At the LAK on r2SCAN geometries level, an O vacancy (charge +1; the missing O was bonded to 1 In, 1 Ga and 1 Zn; nearest metals Ga at 1.8 Å, In at 2.1 Å, Zn at 2.7 Å, Zn at 3.0 Å and Ga at 3.4 Å) in InGaZnO4 in the amorphous phase (remark: not checked against measurements; a learned potential made the glass; this form is never the stable one in HSE06) shows a square root of the second central moment of the full EPR spectrum due to In, Ga and H hyperfine interactions of 250.9 mT, an overall ESR hyperfine broadening from In, Ga and H nuclei (standard deviation σ, single dominant nucleus excluded) of 33.4 mT and a participation ratio (PR) of the spin density as a fraction of a roughly 170-atom cell of 0.049.
According to r2SCAN with semicore states, an O atom (bonded to 2 In and 1 Ga at 1.87 to 2.09 Å) in In-Ga-Zn oxide (amorphous, 2:2:1 metal atomic ratio) (sample 6, generated by quenching, no defect introduced) (remark: such values missed their lab check; a learned potential made the glass) has a ¹⁷O NMR quadrupolar coupling parameter C_Q of 3.76 MHz.
According to rev-vdW-DF2, the decomposition of adsorbed SiF3N(CH3)2 to adsorbed SiF2N(CH3)2 and adsorbed F on the silicon-terminated (10-11) face of hexagonal MoSi2 has a Si–F distance in the transition state, breaking bond of 1.96 angstrom, a ν‡ (magnitude of the imaginary frequency, fixed slab) of 150 cm⁻¹, a net adsorbate charge at the transition state from Bader analysis of -0.91 e and a ZPVE correction to the forward barrier height of -0.01 eV.
According to r2SCAN+rVV10, one Kr atom in amorphous SiO2 (at one cell's bottleneck, in a ring of 9 Si and 9 O atoms, centred 2.58 Å from the nearest atom of the undisturbed glass, closest contact Kr to O 2.84 Å) (remark: not checked against measurements; a learned potential made the glass) has a bottleneck energy of the easiest permeation path through the glass, relative to the permeant in vacuum of 0.33 eV, an E_TS − E_min for diffusion (TS: highest point of the easiest path through the glass, min: lowest-energy site) of 0.62 eV and a ZPE-corrected minus uncorrected permeation barrier of 0.01 eV.